Simulation summary

| formula | symmetry | system | functional | remark | result |
|---|---|---|---|---|---|
| SnBr2 | Pnma | +3% uniaxial strain along [001], other dimensions held | rev-vdW-DF2 | - | energy relative to the unstrained cell 1.295 meV/atom; uniaxial stress, positive in tension 0.478 GPa |
| tetragonal tantalum(IV) oxide (TaO2) | I41/a, no. 88 | applied [110]–[001] shear of +1.5% | HSE06 | - | mean distance to the nearest neighbour 1.974 Å; shortest distance from Ta to its first shell of neighbours 1.947 Å; longest distance from Ta to its first shell of neighbours 2.151 Å |
| trigonal AlAsSiS | P3m1, no. 156 | (0001)-plane biaxial strain: +0.5% | LAK | - | onset of strong absorption (10 per μm) 3.175 eV; reflectance at 589 nm 23.59 %; refractive index at 589 nm 2.889; extinction coefficient at 589 nm 0.000; refractive index at 193 nm 2.439; extinction coefficient at 193 nm 1.800 |
| rhombohedral Ta2SrBa2O8 | R-3m, no. 166 | - | SOGGA | doubtful: it includes the strain energy of another functional's geometry | energy of formation -2.94 eV/atom |
| rhombohedral Ge4SF6 | R3, no. 146 | - | rev-vdW-DF2 | - | theoretical band gap 2.99 eV |
| orthorhombic Mn7CoB4 | Amm2, no. 38 | - | PET-OMat-S (machine-learned potential) | - | volume 8.8 Å³/atom |
| monoclinic C8H4N2S2 | P21/c, no. 14 | external pressure of 4 GPa | r²SCAN+rVV10 | - | hole mass (harmonic mean over directions) 1.701 m_e |
| trigonal SnPbMgS3 | P3m1, no. 156 | - | PBEsol | - | volume 22.4 Å³/atom |
| hexagonal AuAgCs6S2 | P-6m2, no. 187 | - | DD-r²SCANH | - | theoretical smallest direct gap 3.156 eV |
| monoclinic GaSrP2O8 | C2/m, no. 12 | - | r2SCAN | - | density 3.794 g/cm³; mean distance to the nearest neighbour 1.650 Å; lattice constant a 7.983 Å; lattice constant b 5.174 Å; lattice constant c 7.372 Å; β of the conventional cell 93.22 ° |
| tetragonal ordered BaSn0.5Ge0.5O3 | P4/mmm, no. 123 | (001)-plane biaxial strain: -1.2% | MACE-MPA-0 (machine-learned potential) | - | energy relative to the unstrained cell 3.332 meV/atom; mean in-plane stress, positive in tension -3.345 GPa |
| YSc2As3 | I4/mmm | on the lattice of YSc2Sb3 | PBEsol | - | density of states within about 0.2 eV of the Fermi level 0.122 states/eV per atom; shear modulus (Hill average) 32.47 GPa; Young's modulus (Hill average) 73.71 GPa; elastic constant C11 80.63 GPa; elastic constant C12 6.76 GPa; elastic constant C13 15.23 GPa |
| tetragonal ordered PbSn0.5Si0.5P2 | I-4, no. 82 | - | PET-OMat-S (machine-learned potential) | doubtful: the cell is unstable against strain in DFT | elastic constant C11 105.8 GPa; elastic constant C12 55.01 GPa; elastic constant C13 26.43 GPa; elastic constant C33 51.89 GPa; elastic constant C44 18.35 GPa |
| In2TiF6 | P-3m1 | +0.8% uniaxial strain along [1-100] | PBEsol | - | volume 15.8 Å³/atom |
| Heusler SnNi2Lu | - | - | PBEsol | - | density of states within about 0.2 eV of the Fermi level 0.642 states/eV per atom; mean Fermi velocity 3.962 10⁵ m/s; shear modulus (Hill average) 47.67 GPa; Young's modulus (Hill average) 127.9 GPa; elastic constant C11 186.8 GPa; elastic constant C12 108.8 GPa |
| cubic GaNiAuTi | F-43m, no. 216 | - | r2SCAN | doubtful: the cell is unstable against strain in DFT | elastic constant C11 158.5 GPa; elastic constant C12 169.7 GPa; elastic constant C44 53.00 GPa |
| orthorhombic ordered In0.6Ga0.4As0.6Sb0.4 | Imm2, no. 44 | - | PBEsol | - | energy of formation -0.13 eV/atom |
| trigonal Zn2TlRbSb2 | P-3m1, no. 164 | - | PBEsol | - | bulk modulus 31 GPa |
| trigonal disodium hexafluoroiridate (Na2IrF6) | P-31m, no. 162 | external pressure of 10 GPa | r²SCAN+rVV10 | doubtful: the run may have ended in a false, metastable or unconverged electronic or spin state | density of states within about 0.2 eV of the Fermi level 0.641 states/eV per atom; spin polarisation near the Fermi level -99.65 %; largest spin moment on one atom 0.572 μB |
| triclinic WOBr2I2 | P-1, no. 2 | P-1 ordering, 71% unlike pairs | rev-vdW-DF2 | - | volume 28.8 Å³/atom |
| Zn2Si2PSb2As | C2 | +4.5% biaxial strain in the (001) plane, other dimensions held | CHGNet 0.3.0+D3(BJ) (machine-learned potential) | - | energy relative to the unstrained cell 35.70 meV/atom; mean in-plane stress, positive in tension 4.879 GPa |
| triclinic KB3S5 | P1, no. 1 | - | PET-OMat-S (machine-learned potential) | - | lowest optical phonon at the zone centre (negative if imaginary) 63.08 cm⁻¹ |
| Ba6MgLi | I4/mmm | - | PBEsol | without LO-TO splitting | top optical phonon 211 cm-1 |
| Fe2Pt4SeS3 | Cm | - | HSE06 | doubtful: the run may have ended in a false, metastable or unconverged electronic or spin state | density of states within about 0.2 eV of the Fermi level 0.344 states/eV per atom |
| WCu7 | Fm-3m | on the lattice of WCo7 | HSE12s | - | theoretical band gap 0.00 eV |
| trigonal ordered Mg0.25Zn0.75S | P3m1, no. 156 | - | r²SCAN+D4 | - | mean electron mass 0.21 m_e |
| rhombohedral Ag6SbPS6 | R3, no. 146 | - | PBEsol | - | mean electron mass 0.40 m_e |
| BaZrPd2Sb2 | P-3m1 | - | vdW-DF-cx | doubtful: it includes the strain energy of another functional's geometry | energy of formation -0.89 eV/atom |
| trigonal PuTl2Cl6 | P-3m1, no. 164 | - | r2SCAN | - | net moment 0.44 μB/atom |
| rhombohedral Sn3AsO4F3 | R3, no. 146 | - | PBEsol | - | volume 17.8 Å³/atom |
| tetragonal ordered Hf0.5Zr0.5IrCoCd | P-4m2, no. 115 | - | MACE-MPA-0 (machine-learned potential) | - | elastic constant C44 90.05 GPa; Poisson's ratio (Hill average) 0.366; longitudinal speed of sound in a polycrystal 4.229 km/s; transverse speed of sound in a polycrystal 1.945 km/s; elastic Debye temperature 256.9 K |
| Hf2VPb | P4/mmm | - | r2SCAN | - | volume 20.1 Å³/atom |